DFT-LDA run on WTiS₃Se (space group No. 8) finished: electronic density of states near the Fermi level (within about 0.4 eV) = 0.546 states/eV per atom
DFT (PBE) run on Fe13Co3 (space group P4/mmm), +1.5% biaxial strain in the (001) plane finished: electronic density of states near the Fermi level (within about 0.4 eV) = 0.659 states/eV per atom, spin polarisation of the electronic states near the Fermi level = -9.67 %, largest single-site spin moment (m_max) = 2.632 Bohr magnetons, strain energy = 3.635 meV atom⁻¹, average in-plane stress (tensile positive) = 3.653 GPa
TPSS run on Pd₄GeSi₃ (space group No. 11) finished: electronic density of states near the Fermi level (within about 0.4 eV) = 0.280 states/eV per atom
r2SCAN meta-GGA run on Hf₃ZrTi₂N₆ (space group No. 2), +1.6% biaxial strain parallel to (001) finished: electronic density of states near the Fermi level (within about 0.4 eV) = 0.370 states/eV per atom, strain energy = 8.335 meV atom⁻¹, average in-plane stress (tensile positive) = 7.358 GPa
PW91 run on Ta₃CN₂ (space group No. 25), -2.4% [100] uniaxial strain, lateral dimensions fixed finished: electronic density of states near the Fermi level (within about 0.4 eV) = 0.239 states/eV per atom
r²SCAN+rVV10 run on CsLaP₂O₇ (space group No. 123) finished: electronic density of states near the Fermi level (within about 0.4 eV) = 0.044 states/eV per atom
DFT (PBE) run on CuInAl (space group No. 38), +1% uniaxial deformation along [100] finished: electronic density of states near the Fermi level (within about 0.4 eV) = 0.346 states/eV per atom, strain energy = 0.497 meV atom⁻¹, uniaxial stress (tension positive) = 0.870 GPa
r2SCAN meta-GGA run on Ir₂Ni₆TiSi₃ (space group No. 6) finished: electronic density of states near the Fermi level (within about 0.4 eV) = 0.445 states/eV per atom
DFT (PBEsol) run on RuIr₂NbO₈ (space group No. 44) finished: electronic density of states near the Fermi level (within about 0.4 eV) = 0.416 states/eV per atom
DFT (PBEsol) run on copper monoxide, two-dimensional structure, at the lattice parameters of SnO finished: electronic density of states near the Fermi level (within about 0.4 eV) = 0.464 states/eV per atom
PBE+D3(BJ) run on NbPCl (space group No. 187) finished: electronic density of states near the Fermi level (within about 0.4 eV) = 0.646 states/eV per atom
DFT (PBE) run on Pb₃HfNb₂O₉ (space group No. 65), +2% biaxial strain in (100), no Poisson relaxation finished: electronic density of states near the Fermi level (within about 0.4 eV) = 0.319 states/eV per atom
GFN1-xTB (tight binding) run on Zr₂CuSe₄ (space group No. 227), +1% biaxial strain in (110), no Poisson relaxation finished: electronic density of states near the Fermi level (within about 0.4 eV) = 0.871 states/eV per atom, strain energy = 2.499 meV atom⁻¹, average in-plane stress (tensile positive) = 1.478 GPa
PW91 run on WTa₃O₈ (space group No. 47) finished: electronic density of states near the Fermi level (within about 0.4 eV) = 0.436 states/eV per atom
DFT-LDA run on orthorhombic LaBCO, at 10 GPa finished: electronic density of states near the Fermi level (within about 0.4 eV) = 0.316 states/eV per atom
DFT (PBEsol) run on Hf5ZrN6 (space group P2/m), +0.5% uniaxial strain along [010] finished: electronic density of states near the Fermi level (within about 0.4 eV) = 0.297 states/eV per atom, strain energy = 0.321 meV atom⁻¹, uniaxial stress (tension positive) = 1.828 GPa